DFT results

SiO<sub>2</sub> etching by aqueous HF<sub>2</sub>⁻ plus NH<sub>4</sub>⁺ (cluster Si(OSiH<sub>3</sub>)<sub>2</sub>(OH)-OH, Si-O bond broken), 3 additional explicit water molecules, 1 M preassociated etchant, associative pathway / r2SCAN-D4/SMD//B3LYP-D4 (remark: this method missed its lab check) / G(TS3, Si-O breaking) − ΣG(isolated reactants) at 25 °C 30.5 kJ/mol / relative Gibbs energy of the post-reaction complex (25 °C, separated reactants as zero) 8.4 kJ/mol